r2SCAN run on NaLiS (P4/nmm) finished: modulus of elasticity in shear = 26.3 GPa, E-modulus = 64 GPa
r2SCAN run on Ti3VCo2B4 (Cmmm) finished: modulus of elasticity in shear = 173 GPa, E-modulus = 411 GPa
PBE run on Ru8H3 (P-3m1), spin-restricted finished: modulus of elasticity in shear = 164 GPa, E-modulus = 415 GPa
r2SCAN+rVV10 run on ThTiF8 (P4/nbm) finished: modulus of elasticity in shear = 39 GPa, E-modulus = 96 GPa
r2SCAN run on Ti3Rh2In3 (P-62m) finished: modulus of elasticity in shear = 63 GPa, E-modulus = 163 GPa
PBE run on TbCo2B2 (I4/mmm) finished: modulus of elasticity in shear = 106.2 GPa, E-modulus = 256 GPa
r2SCAN run on Ta2V3Ge (P63/mmc) finished: modulus of elasticity in shear = 71 GPa, E-modulus = 189 GPa
r2SCAN run on LiIrGe4 (I4/mcm) finished: modulus of elasticity in shear = 85 GPa, E-modulus = 199 GPa
PBE run on Ba2Ti3Mo2O9 (P4/mmm), spin-restricted finished: modulus of elasticity in shear = 110 GPa, E-modulus = 274 GPa
PBE run on Mo6IrSi (Pm-3) finished: modulus of elasticity in shear = 132 GPa, E-modulus = 339 GPa
r2SCAN run on GdCo3Al2 (P6/mmm) finished: modulus of elasticity in shear = 53 GPa, E-modulus = 140 GPa
r2SCAN run on ThB4 (P4/mbm) finished: modulus of elasticity in shear = 186.4 GPa, E-modulus = 429 GPa; vs experimental value: Young's modulus = 148 GPa (ThB4 type)
PBE run on DyPd2Ga (Pnma) finished: modulus of elasticity in shear = 32.3 GPa, E-modulus = 88 GPa
r2SCAN run on CaTiN2 (P2/c) finished: modulus of elasticity in shear = 116 GPa, E-modulus = 275 GPa
r2SCAN run on Gd3Au3Bi4 (I-43d) finished: modulus of elasticity in shear = 36 GPa, E-modulus = 94 GPa
r2SCAN+rVV10 run on Zr3Ni3Sb4 (I-43d) finished: modulus of elasticity in shear = 72 GPa, E-modulus = 184 GPa
r2SCAN run on Gd3Mg (I4/mmm) finished: modulus of elasticity in shear = 21 GPa, E-modulus = 52 GPa
r2SCAN run on α-quartz-type BeF2 finished: modulus of elasticity in shear = 25 GPa, E-modulus = 56 GPa
r2SCAN+rVV10 run on SbO2F (I4/m) finished: modulus of elasticity in shear = 23.2 GPa, E-modulus = 57.1 GPa
r2SCAN+rVV10 run on BaAg2SnSe4 (I222) finished: modulus of elasticity in shear = 15 GPa, E-modulus = 40 GPa
r2SCAN run on Mg2V2O7 (P-31m) finished: modulus of elasticity in shear = 42 GPa, E-modulus = 111 GPa
r2SCAN run on ordered CaBeAs0.5P1.5 (Pm) finished: modulus of elasticity in shear = 51 GPa, E-modulus = 123 GPa
r2SCAN run on Ti3Ru3BeGe2 (P-62m) finished: modulus of elasticity in shear = 121 GPa, E-modulus = 303 GPa
r2SCAN run on ordered K0.5Na0.5MgF3 (Fm-3m) finished: modulus of elasticity in shear = 50.4 GPa, E-modulus = 125 GPa
r2SCAN run on GdNi3Al2 (P6/mmm) finished: modulus of elasticity in shear = 77 GPa, E-modulus = 194 GPa
r2SCAN run on BaZn2P2 (I4/mmm) finished: modulus of elasticity in shear = 33 GPa, E-modulus = 84 GPa
r2SCAN+rVV10 run on LiMo2S4F (P-3m1) finished: modulus of elasticity in shear = 35 GPa, E-modulus = 87 GPa
r2SCAN+rVV10 run on CsSi2O3N (Imma) finished: modulus of elasticity in shear = 53 GPa, E-modulus = 129 GPa
PBE run on NiBeB (F-43m) finished: modulus of elasticity in shear = 86 GPa, E-modulus = 225 GPa
PBE run on LiIr (P-6m2) finished: modulus of elasticity in shear = 63 GPa, E-modulus = 165 GPa
r2SCAN run on MoAs2 (C2/m) finished: modulus of elasticity in shear = 95.3 GPa, E-modulus = 236 GPa
PBE run on TaMoOs4Ga2 (P4/mmm) finished: modulus of elasticity in shear = 116 GPa, E-modulus = 305 GPa